First-principles data

| Compound | Symmetry | System | Theory | Remark | Result |
|---|---|---|---|---|---|
| tetragonal magnesium cadmium zinc selenide MgCd2ZnSe4 | No. 82 | (001) biaxial strain, ε = +2.4% | WC | - | average electron effective mass 0.10 mₑ |
| orthorhombic Zn3S2Se | No. 21 | - | MACE-MPA-0+D3(BJ) (machine-learned potential) | - | bulk modulus K 77 GPa |
| CrSbS3 | - | sheet | GGA-PBEsol | - | net spin moment 0.60 μB/atom |
| RuAs4 | P21/c | - | PET-MAD-S 1.6 (machine-learned potential) | - | volume per atom 18.9 Å^3/atom |
| WMoO5 | Amm2 | - | PET-OMat-S (machine-learned potential) | - | volume per atom 14.1 Å^3/atom |
| HfCoP | Pnma | - | GGA-PBE | - | largest on-site spin moment 0.000 μ_B |
| monoclinic tantalum niobium nitride TaNb2N3 | No. 12 | pressure: 7.5 GPa | revPBE | - | D(E) averaged from about 0.4 eV below to about 0.4 eV above E_F 0.406 states/eV per atom |
| Zr2Ge2TeO | P4mm | at 10 GPa | TPSS | doubtful: the average over energy may be far from the value at the Fermi level itself, and can even change the other way | D(E) averaged from about 0.2 eV below to about 0.2 eV above E_F 0.158 states/eV per atom |